DFT results

[r²SCAN] orthorhombic vanadyl arsenate in Pnma: electron effective mass mn* (density of states) = 6.5 m_e, CB effective density of states at 300 K = 4.2e+20 cm^-3, energy separation to the next conduction band = 0.00 eV, effective mass (holes) = 3.8 m_e, DOS effective mass m*_DOS (holes) = 7.4 m_e, hole effective density of states (Nv) at 300 K = 5e+20 cm^-3